When a Si vacancy near the interface of SiO2 on Si(001) under 1.5% biaxial tension (7.6 Å into the Si from interface 1, at a site bonded to 4 Si) is calculated with DFT (r2SCAN) (remark: one site in one model; the same calculation in HSE06 missed its lab check), the transition level above valence band of Si (0/-1) is 0.30 eV.